First-principles data

MoOF4 on O/Mo(110) at an O precoverage of 10.7 atoms/nm², surface cell area 1.12 nm²
functional: rev-vdW-DF2
remark: the layer rearranges into a higher form than its reference, and a lower one may exist; an adsorbed state may be short-lived; the layer has a lower arrangement that the search missed
shortest adsorbate-surface Mo-Mo bond length: 2.77 Å
nearest surface Mo distance from adsorbate F: 2.11 Å
nearest surface Mo distance from adsorbate O: 2.06 Å
longest intra-adsorbate Mo-F bond length: 2.05 Å
molybdenum–oxygen bond length in the adsorbate: 2.01 Å